{"compound": "ordered Hf0.5Ti0.5S2", "space_group": "P2_1, #4", "method": "HSE06 hybrid DFT", "calculated band gap [eV]": 1.12}
{"compound": "InSc2YN4", "space_group": "P2/m, #10", "method": "HSE06 hybrid DFT", "calculated band gap [eV]": 1.86}